Simulation summary

rhombohedral PbRu$_2$TiO$_6$ (R3, no. 146), Bi atom occupying a Pb lattice site, 1 in every 4 substituted / r2SCAN+rVV10 / density of states within about 0.4 eV of the Fermi level 0.388 states/eV per atom / spin polarisation near the Fermi level -71.37 % / net spin moment of the cell 7 μB / largest spin moment on one atom 0.726 μB
V5Cr4Zn (P4/mmm), (110) surface, 8.2 Å film / DFT (PBEsol) / density of states within about 0.2 eV of the Fermi level 1.016 states/eV per atom
body-centered cubic vanadium metal, substitutional Lu atom, 1 in every 32 substituted / DFT (PBEsol) / substitution energy 2.0 eV
monoclinic MgZn$_2$Se$_2$Te (Cm, no. 8) / PBE0 / onset of strong absorption (10 per μm) 4.270 eV / reflectance at 589 nm 17.23 % / refractive index at 589 nm 2.420 / extinction coefficient at 589 nm 0.000 / refractive index at 193 nm 3.123 / extinction coefficient at 193 nm 1.957